First-principles data

Calculations on the band of the antisymmetric Al-N stretch of NH bonded to three Al (9 modes per cell) on AlN(10-10), with one NH2 on each top Al and one H on each top N (0.9 nm² cell) with PBEsol (remark: not checked against measurements) yield an IR intensity per cell with the field normal to the surface of 5.2 km/mol.
With PBEsol, we obtain for the band of the antisymmetric C-H stretch of CH2 bonded to C and N (2 modes per cell) at the reacting site before the step O-SiH2(NEt2)* + H2O → O-SiH2(OH)* + HNEt2 (earlier: SiH2(NEt2)2 binds at O-H and loses NEt2 as HNEt2) on amorphous InGaZnO4 with a surface OH density of 6.9 nm⁻² (1.2 nm² cell) (remark: not checked against measurements; one small patch, and a learned potential made the glass) an IR intensity per cell with the field normal to the surface of 5.4 km/mol.
With r2SCAN+rVV10, we obtain for the band of the C-C stretch of CH bonded to two C (mixed with the bend of CH bonded to two C; the 2nd highest in wavenumber of 3 such; one mode per cell) at the reacting site after the step O-H* + SiPh(OMe)3 → O-SiPh(OMe)2* + MeOH on hydroxylated α-Al2O3(0001), with 15.3 bridging OH per nm² (1.4 nm² cell) (remark: not checked against measurements; the product may have lower forms) an IR intensity per cell with the field normal to the surface of 0.0 km/mol.
With PBEsol, we obtain for the band of the antisymmetric Si-C stretch of CH3 bonded to Si (mixed with the rock of CH3 bonded to Si; the lower in wavenumber of 2 such; 2 modes per cell) at the reacting site after the step N-H* + SiMe3(NMe2) → N-SiMe3* + HNMe2 on a-Si3N4 surface (4.3 NH2 nm⁻², 4.3 NH nm⁻²) (1.2 nm² cell) (remark: not checked against measurements; one small patch, and a learned potential made the glass; the product may have lower forms) an IR intensity per cell with the field normal to the surface of 11 km/mol.
With PBEsol, we obtain for the band of the O-H stretch of OH bonded to Si (one mode per cell) at the reacting site after the step In-O-H* + HfCl4 → In-O-HfCl3* + HCl (earlier: InMe3 binds at O-H and loses Me as CH4, then H2O replaces the grafted group's Me with OH, releasing CH4 (twice)) on OH-terminated α-cristobalite SiO2(101) with 4.9 single Si-OH groups per nm² (1.6 nm² cell) (remark: not checked against measurements; another conformer than in r2SCAN+rVV10; the product may have lower forms; rough, from few k-points) a total in-plane IR intensity per cell (both components added) of 220 km/mol.
Calculations on the band of the Ge-H stretch of GeH bonded to three Si (one mode per cell) at the reacting site before the step Cl* + H* → HCl(g) (at two top atoms that face each other across a trough (Ge-Cl and Ge-H)) on otherwise H-passivated (110) surface of Si (1.3 nm² cell) with r2SCAN+rVV10 (remark: not checked against measurements) yield an IR intensity per cell with the field normal to the surface of 8.9 km/mol.
With PBEsol, we obtain for the band of the Hf-Cl stretch of Cl bonded to Hf (the lower in wavenumber of 2 such; one mode per cell) at the reacting site after the step S-H* + HfCl4 → S-HfCl3* + HCl on dimerized Ge(100)-(2×1) slab with one Ge–SH and one Ge–H bond per dimer (all Ge–SH on the same side of the row) (1.3 nm² cell) (remark: not checked against measurements; the product may have lower forms; rough, from few k-points) a total in-plane IR intensity per cell (both components added) of 170 km/mol.
With r2SCAN+rVV10, we obtain for the band of the bend of OH bonded to two Hf and Mo (mixed with the bend of OH bonded to two Hf; the higher in wavenumber of 2 such; one mode per cell) at the reacting site after the step O-H* + MoO2Cl2 → O-MoO2Cl* + HCl on hydroxylated m-HfO2(001) surface at a bridging OH coverage of 7.6 nm⁻² (1.1 nm² cell) (remark: not checked against measurements; the product may have lower forms) an IR intensity per cell with the field normal to the surface of 41 km/mol.
Calculations on the band of the bend of CH bonded to two C and Co (mixed with the C-C stretch of CH bonded to two C and Co; the highest in wavenumber of 6 such; 2 modes per cell) at the reacting site after the step CoCp(CO)2 → Co(C5H5)(CO)* + CO* on bare Ru(0001) (1.0 nm² cell) with rev-vdW-DF2 (remark: not checked against measurements; the product may have lower forms) yield an IR intensity per cell with the field normal to the surface of 0.2 km/mol.
Calculations on the band of the C-H stretch of CH bonded to two C and two Mo (the lower in wavenumber of 2 such; one mode per cell) at the reacting site after the step C5H5* → C5H4* + H* (earlier: Cp is adsorbed alone) on clean (110) surface of molybdenum (1.1 nm² cell) with PBEsol (remark: not checked against measurements; the product may have lower forms) yield an IR intensity per cell with the field normal to the surface of 0.2 km/mol.
Calculations on the band of the symmetric Mo-C stretch of C bonded to Mo and O (one mode per cell) at the reacting site after the step Mo(CO)6 → Mo(CO)5* + CO* on clean (111) surface of aluminum (1.1 nm² cell) with r2SCAN+rVV10 (remark: not checked against measurements; the product may have lower forms) yield an IR intensity per cell with the field normal to the surface of 6.6 km/mol.
With r2SCAN+rVV10, we obtain for the band of the antisymmetric N-C stretch of CH3 bonded to N (mixed with the rock of CH3 bonded to N; the 2nd highest in wavenumber of 3 such; one mode per cell) at the reacting site after the step Ti(NMe2)4 → Ti(NMe2)3* + NMe2* on clean (111) surface of iridium (1.0 nm² cell) (remark: not checked against measurements; the product may have lower forms) an IR intensity per cell with the field normal to the surface of 0.1 km/mol.